Simulation summary

## Mo(CH$_{2}$CHCH$_{2}$)(CO)(ads) → Mo(CH$_{2}$CHCH$_{2}$)(ads) + CO(ads) on Mo(321)
rev-vdW-DF2 results
remark: this method missed its lab check; the saddle has no imaginary mode on a rigid slab
energy barrier for the surface reaction from the adsorbed initial state: 0.82 eV

## reaction C6H6* → cyclo[CCHCHCHCHCH]* + H* on Si-terminated tetragonal MoSi2(112)
RPBE//rev-vdW-DF2 results
remark: the reactant is unbound in this method, so this means little
energy barrier for the surface reaction from the adsorbed initial state: 0.88 eV

## SiF$_{3}$CH$_{3}$* dissociation to CH$_{3}$* + SiF$_{3}$* on Mo$_{3}$Si(110)-Si
rev-vdW-DF2 results
remark: this method missed its lab check; DFT didn't follow the whole path
energy barrier for the surface reaction from the adsorbed initial state: 1.00 eV
E$_{TS}$ relative to the gas-phase reactant: 0.69 eV

## the reaction Ta(CH2)(CH3)2Cl2* → Ta(CH3)2Cl2* + CH2* on Al-terminated Al3Ta(110)
RPBE//rev-vdW-DF2 results
energy barrier for the surface reaction from the adsorbed initial state: 0.47 eV

## the reaction SiI* → I* + Si* on Si-terminated C49-TiSi2(021) (axes a < c < b)
optB88-vdW//rev-vdW-DF2 results
remark: the same calculation in rev-vdW-DF2 missed its lab check; the barrier may be too low, as DFT didn't follow the whole path
energy barrier for the surface reaction from the adsorbed initial state: 0.43 eV

## cyclo[C(C(C)(CH$_{3}$))CHCHC(CH)CHCH]_ad → cyclo[C(C(C)(CH$_{3}$))CHCHC(C)CHCH]_ad + H_ad on the (10-11) surface of Ru
r2SCAN+rVV10//rev-vdW-DF2 results
remark: the same calculation in rev-vdW-DF2 missed its lab check
energy barrier for the surface reaction from the adsorbed initial state: 0.59 eV

## the reaction SiCl2CH2CHCH2* → CH2CHCH2* + SiCl2* on Co/Si-terminated CoSi(100)
optB88-vdW//rev-vdW-DF2 results
remark: the same calculation in rev-vdW-DF2 missed its lab check
energy barrier for the surface reaction from the adsorbed initial state: 0.88 eV

## *CH$_{3}$CH$_{2}$CH → *CH$_{3}$CH$_{2}$C + *H on theta-CuAl$_{2}$(001) (Al-terminated)
optB88-vdW//rev-vdW-DF2 results
remark: the same calculation in rev-vdW-DF2 missed its lab check; the surface itself rearranges
energy barrier for the surface reaction from the adsorbed initial state: 1.35 eV

## elementary step OCHNCHC(O)O* + * → OCHNCHCO* + O* on Cu(111)
rev-vdW-DF2 results
remark: this method missed its lab check
energy barrier for the surface reaction from the adsorbed initial state: 0.95 eV

## CN* -> C* + N* on Si-terminated NiSi$_{2}$(111)
rev-vdW-DF2 results
remark: this method missed its lab check; the surface itself rearranges; a much lower path may exist
energy barrier for the surface reaction from the adsorbed initial state: 2.81 eV

## the reaction CH3C(CH2)NCHCNC* → CH3C(CH2)NCHC* + CN* on Ni-terminated δ-Ni2Si(100) (axes b < a < c)
rev-vdW-DF2 results
remark: this method missed its lab check
energy barrier for the surface reaction from the adsorbed initial state: 0.87 eV

## the reaction SiCl2* → SiCl* + Cl* on Ni/Si-terminated NiSi(111) precovered with 13.0 Si per nm², 1.16 nm² cell
rev-vdW-DF2 results
remark: this method missed its lab check on clean surfaces' barriers
energy barrier for the surface reaction from the adsorbed initial state: 0.59 eV
activation barrier for the back reaction starting from separately adsorbed products: 0.80 eV
E$_{TS}$ relative to the gas-phase reactant: -1.50 eV
coverage-induced shift of the transition-state energy from its clean-surface value, both relative to the gas phase: 0.54 eV

## H-elimination step cyclo[CH$_{2}$CH$_{2}$CH$_{2}$CH$_{2}$CH$_{2}$CH$_{2}$CHCH]* → cyclo[CH$_{2}$CH$_{2}$CH$_{2}$CHCH$_{2}$CH$_{2}$CHCH]* + H* on an Rh(211) slab
RPBE//rev-vdW-DF2 results
energy barrier for the surface reaction from the adsorbed initial state: 1.09 eV
E$_{TS}$ relative to the gas-phase reactant: 0.30 eV

## bond scission in SiBr$_{3}$Cl* yielding SiBr$_{2}$Cl* + Br* on Si-terminated TiSi(210) (axes chosen so that b < c < a)
rev-vdW-DF2 results
remark: this method missed its lab check; the saddle is mainly another motion than the bond's breaking
energy barrier for the surface reaction from the adsorbed initial state: 0.20 eV
E$_{TS}$ relative to the gas-phase reactant: -0.56 eV

## the reaction CH2CHC* → CHCHC* + H* on N-terminated ε-TaN(10-11)
optB88-vdW//rev-vdW-DF2 results
remark: the same calculation in rev-vdW-DF2 missed its lab check
energy barrier for the surface reaction from the adsorbed initial state: 1.19 eV

## decomposition of CH$_{2}$NH$_{2}$* to CHNH$_{2}$* and H* on the Sc/Si-terminated (010) surface of ScSi indexed with c < a < b
RPBE//rev-vdW-DF2 results
energy barrier for the surface reaction from the adsorbed initial state: 1.75 eV

## MoO(OH)N* dissociation to MoON* + OH* on β-Mo$_{2}$N(001) (Mo/N termination)
rev-vdW-DF2 results
remark: this method missed its lab check
energy barrier for the surface reaction from the adsorbed initial state: 1.09 eV

## reaction AlH2(iPr-amd)* → AlH(iPr-amd)* + H* on Al/Ni-terminated NiAl(110), iPr-amd: N,N'-diisopropylacetamidinate
r2SCAN+rVV10//rev-vdW-DF2 results
remark: the same calculation in rev-vdW-DF2 missed its lab check
energy barrier for the surface reaction from the adsorbed initial state: 0.05 eV
E$_{TS}$ relative to the gas-phase reactant: -2.69 eV

## the reaction Ni(cyclo[CCHCHCHCH])* → Ni* + cyclo[CCHCHCHCH]* on Ni(111)
optB88-vdW//rev-vdW-DF2 results
remark: the same calculation in rev-vdW-DF2 missed its lab check; the saddle has no imaginary mode on a rigid slab
energy barrier for the surface reaction from the adsorbed initial state: 0.79 eV

## reaction Al(CH3CH(CH2)CH3)3* → Al(CH3CH(CH2)CH3)2* + CH3CH(CH2)CH3* on Al-terminated γ-TiAl(110)
RPBE//rev-vdW-DF2 results
remark: the reactant is unbound in this method, so this means little
energy barrier for the surface reaction from the adsorbed initial state: 0.07 eV

## surface reaction IrCl* → Ir* + Cl* on the Al/Ir-terminated IrAl(110) surface
r2SCAN+rVV10//rev-vdW-DF2 results
remark: the same calculation in rev-vdW-DF2 missed its lab check
energy barrier for the surface reaction from the adsorbed initial state: 0.66 eV

## the reaction CH3CH* → CH3C* + H* on Co(0001)
r2SCAN+rVV10//rev-vdW-DF2 results
remark: the same calculation in rev-vdW-DF2 missed its lab check
energy barrier for the surface reaction from the adsorbed initial state: 0.21 eV

## elementary step SiHI$_{2}$* → SiI$_{2}$* + H* on the Si-terminated (011) surface of PtSi (axes b < a < c)
optB88-vdW//rev-vdW-DF2 results
remark: the same calculation in rev-vdW-DF2 missed its lab check
energy barrier for the surface reaction from the adsorbed initial state: 0.51 eV

## the reaction CpH* → (Cp)* + H* on Si-terminated IrSi(011) (axes b < a < c)
RPBE//rev-vdW-DF2 results
energy barrier for the surface reaction from the adsorbed initial state: 1.07 eV
E$_{TS}$ relative to the gas-phase reactant: 0.39 eV

## elementary step Ti(NH$_{3}$)Br$_{4}$* → Ti(NH$_{2}$)Br$_{4}$* + H* at the N/Ti-terminated (100) surface of TiN
r2SCAN+rVV10//rev-vdW-DF2 results
remark: the same calculation in rev-vdW-DF2 missed its lab check; a much lower path may exist
energy barrier for the surface reaction from the adsorbed initial state: 1.79 eV